Simulation summary

With r2SCAN+U, we obtain for IrMn2Ba3O9 (space group R-3m) a bulk modulus of 109 GPa.
With r2SCAN meta-GGA, we obtain for OsCa2H6 (space group Fm-3m) a bulk modulus of 63 GPa.
With r2SCAN meta-GGA, we obtain for MoMn3O6 (space group R3) a bulk modulus of 137 GPa.
Calculations on NaLiB4O7 (space group Fdd2) with r2SCAN meta-GGA yield a bulk modulus of 67 GPa.
With r2SCAN meta-GGA, we obtain for Ni2Hg2O7 (space group Fd-3m) a bulk modulus of 189 GPa.
With DFT (PBEsol), we obtain for InLu3C (space group Pm-3m) a bulk modulus of 94 GPa.
Calculations on Mn4V2Ti5ZrC2 (space group I-4m2) with r2SCAN meta-GGA yield a bulk modulus of 121 GPa.
Calculations on Al2CaK4H12 (space group R-3m) with r2SCAN meta-GGA yield a bulk modulus of 26 GPa.
Calculations on Fe10YGe2 (space group I4/mmm) with r2SCAN meta-GGA yield a bulk modulus of 126 GPa.
Calculations on Cu9Si12CO32F6 (space group P-1) with r2SCAN+U+rVV10 yield a bulk modulus of 61 GPa.
With r2SCAN meta-GGA, we obtain for CuTiTaO5 (space group P21/c) a bulk modulus of 74 GPa.
With r2SCAN meta-GGA, we obtain for Mn2SiN3 (space group Cmc2_1) a bulk modulus of 166 GPa.
With r2SCAN+U, we obtain for AlCoBeO4 (space group Pnma) a bulk modulus of 246 GPa.
Calculations on Tm3ScS6 (space group C2/m) with r2SCAN meta-GGA yield a bulk modulus of 58 GPa.
Calculations on V2Mn3 (space group C2/m) with r2SCAN meta-GGA yield a bulk modulus of 95 GPa.
With r2SCAN+U, we obtain for FeBiBa2O6 (space group Fm-3m) a bulk modulus of 141 GPa.